Calculated properties

[r2SCAN] amorphous In-Ga-Zn oxide (In:Ga:Zn = 1:3:6), O atom (bonded to 1 In, 1 Ga and 2 Zn; 3.11 Å from the defect) at an O vacancy (charge 0; the missing O was bonded to 3 In and 1 Zn; nearest metals In at 2.0 Å, Zn at 2.4 Å, In at 2.5 Å, In at 2.5 Å and In at 3.0 Å) (remark: not checked against measurements; a learned potential made the glass; it may ionize in a larger cell; with the core hole its sign may differ): initial-state oxygen 1s core-electron binding energy minus its mean value in the film without defects = 0.44 eV, initial-state ΔBE(O 1s) vs. the same atom without the defect = 0.29 eV
[r2SCAN] diffusion of the pair of substitutional Ti and a vacancy on Al sites along the Σ5 (210)[001] symmetric tilt grain boundary in L12 Al3Sc (remark: not checked against measurements; not relaxed in its magnetic state): [001] migration barrier = 1.06 eV, [1-20] migration barrier = 1.43 eV, lowest-direction migration energy relative to bulk = -0.10 eV, migration barrier in the easiest direction minus the bulk's, plus the segregation energy = -1.31 eV
[r2SCAN on HSE06 geometries] alpha-Al2O3 (R-3c), C on O's site next to Mg on Al's site, charge -1, spin 1, about C1 symmetry, nucleus: Mg with 5 O at 1.93 to 2.17 Å and 1 C at 2.20 Å, part of the defect, 2.2 Å from the atom with the most spin: magnesium-25 quadrupole coupling constant eQV_zz/h = 5.39 MHz, spin-up minus spin-down electron count in the atom's Voronoi cell = 0.054 electrons
[r2SCAN on HSE06 geometries] β-silicon nitride, palladium atom occupying a silicon lattice site, charge -1, spin 3/2, about Cs symmetry, nucleus: N with 2 Si at 1.66 to 1.67 Å and 1 Pd at 2.01 Å, 2.01 Å from the atom with the most spin, mean of 2 alike (remark: the ground state is unsure): ¹⁴N NQCC = -2.04 MHz, spin-up minus spin-down electron count in the atom's Voronoi cell = 0.257 electrons
[r2SCAN] amorphous phase of In-Ga-Zn-O with 2:1:3 cation stoichiometry, O atom (bonded to 2 In and 2 Zn; 3.28 Å from the defect) at an O vacancy holding two H (charge +2; as one H on metal and a hydroxyl; the missing O was bonded to 3 In and 1 Zn; nearest metals In at 2.1 Å, In at 2.1 Å, Zn at 2.5 Å, In at 2.6 Å and Zn at 3.2 Å) (remark: not checked against measurements; a learned potential made the glass; without the cell's charged background, about 0.2 eV higher per unit of positive charge; with the core hole its sign may differ): initial-state oxygen 1s core-electron binding energy minus its mean value in the film without defects = 0.05 eV, initial-state ΔBE(O 1s) vs. the same atom without the defect = 0.06 eV
[r2SCAN+rVV10] β-PbF2(111), reaction Pb* + 2 F* + 2 pyridine(g) → Pb vacancy + PbF2(py)2(g) (py = pyridine) at a top Pb atom (originally bonded to 7 F), 1.35 nm² cell (remark: not checked against measurements; the vacancy's form may be peculiar to r2SCAN+rVV10): overall reaction energy per atom removed = 1.22 eV
[r2SCAN-D4/SMD//B3LYP-D4] GeF3-NHGe(OH)3 + H3PO4 reaction in water (Ge–N cleavage, cluster model of an oxidized Ge nitride surface), microsolvated by 3 extra waters, 1 mol/L etchant, associative route (remark: this method missed its lab check): Gibbs energy of activation at 25 °C taken as the largest increase from the reactants or any preceding minimum = 66.3 kJ/mol, log10 of the Eyring rate constant per bond (s⁻¹) at 25 °C and 1 M etchant = 1.2
[r2SCAN-D4/SMD//B3LYP-D4 with no outer waters and a literature proton hydration energy] 2-electron reduction of [Te(OH)6] to [TeO3]²⁻ in water with release of 3 H2O (remark: the same calculation in ωB97M-V/SMD missed its lab check; the method's mean absolute error on like measurements is 0.26 V): E⁰ vs. standard hydrogen electrode = 0.07 V
[HSEsol] β-Ga2O3 (C2/m), Li on Ga's site next to Sn on Ga's site, in its lowest form at each charge (remark: not checked against measurements): V_rel (q = 0) = 8.1 Å^3
[HSE06] N vacancy near the interface of Al0.5Ga0.5N strained in-plane to the GaN(0001) lattice, 1.6 Å into GaN from interface 1, Ga-polarity (0001) face of GaN touching Al0.5Ga0.5N, 4 bonds to Ga (remark: one site in one model; this method missed its lab check): vertical trap level above EV of GaN, charge state +1 → 0 = 3.78 eV, structural relaxation energy after vertical charging, q = +1 to q = 0 = 0.67 eV, vertical trap level above EV of GaN, charge state 0 → +1 = 2.27 eV, structural relaxation energy after vertical charging, q = 0 to q = +1 = 0.84 eV, offset ΔQ of the potential energy minima in the configuration coordinate diagram, +1/0 = 3.3 amu^½ Å
[PBEsol with a finer k-mesh on r2SCAN+rVV10 geometries] short-circuited metal-insulator-metal stack of Ir(110), tetragonal P42/nmc HfO2(100) and Ir(110), 8-cation-layer film on the polar-phase lattice, indexed pseudocubically, 4-fold axis in the plane parallel to the polar phase's long axis, fcc Ir coherently strained to the film, sharp interfaces, monodomain (remark: the same calculation in HSE06 missed its lab check): electron barrier height averaged over both interfaces = 1.89 eV, mean Schottky barrier for holes at the two interfaces = 2.59 eV
[PBEsol on r2SCAN geometries] osmium (P6_3/mmc), gold impurity atoms dissolved (remark: the same calculation in r2SCAN missed its lab check on differences between solutes): equilibrium activation energy for diffusion by the vacancy mechanism, relative to its most stable site = 6.12 eV
[r2SCAN+rVV10] CaMgSi2O6 with an amorphous structure, reaction Ca-O + H2 → Ca-H + H-O of one molecule with one Ca-O bond, at one 2.24 Å bond picked for a low transition state, with the attacked Ca bonded to 5 O, and the leaving O to 1 Si, 1 Mg and 1 Ca at angles of 99° and 107° to the bond, with the molecule beside it, before it reacts (remark: a learned potential made the glass; other bonds change too): Ca(attacked)–O(leaving) distance = 2.27 angstrom, distance between the attacked Ca and the attacking H of the molecule = 5.88 angstrom, distance d(H–H) between the molecule's attacking atom and the atom being transferred = 0.76 angstrom, distance between the leaving-group oxygen and the transferring hydrogen = 3.69 angstrom
[DD-r2SCAN] alpha-quartz silica (P3_221), lithium–sulfur defect pair (Li_{i}–S_{O}), net spin moment: 0 μB for charge +1, 1 μB for charge 0 (remark: one charge is never the lowest (negative U); the pair isn't bound at some charges; such values missed their lab check): vertical defect-to-conduction-band transition energy, initial charge 0 = 7.07 eV, vertical luminescence energy for valence-band hole capture, initial defect charge 0 = 3.51 eV
[rev-vdW-DF2] elementary step Al(C2H5)F2* + * → Al(C2H5)F* + F* on NiAl(100) with Al termination (remark: this method puts whole depositions too far uphill): reaction energy relative to isolated adsorbed species, without coadsorbate interactions = 0.09 eV
[HSE06] oxygen vacancy in amorphous In–Ga–Sn–O (In:Ga:Sn = 4:1:1), site-averaged (3 sites), O site coordinated by 3 In + 1 Sn (remark: a learned potential made the glass; probably too shallow; leaves out levels buried in the valence band; some of its traps are shallow in r2SCAN, and may ionise in a larger cell): Ed − EC (filled KS defect level), q = 0 = -0.78 eV